DFT results

(2×1) Si(001) with H termination everywhere else, band of the symmetric Si-H stretch of SiH3 bonded to Ge (mixed with the antisymmetric Si-H stretch of SiH3 bonded to Si; 2 modes per cell) at the reacting site after the step Si2H6(g) → SiH3* + SiH3* (at neighbouring atoms of two dimers in one row (bare Si and bare Ge)), 2.4 nm² per periodic cell
functional: rev-vdW-DF2
remark: the product may have lower forms
⟨d⟩ of the stretching bonds: 1.496 Å

α-cristobalite SiO2(101) with 4.9 NH2 per nm², band of the symmetric C-H stretch of CH3 bonded to C (3 modes per cell) at the reacting site after the step N-H* + Hf(NEtMe)4 → N-Hf(NEtMe)3* + HNEtMe, 1.6 nm² cell
functional: DFT-PBEsol
remark: one of several forms of this termination; the product may have lower forms
⟨d⟩ of the stretching bonds: 1.105 Å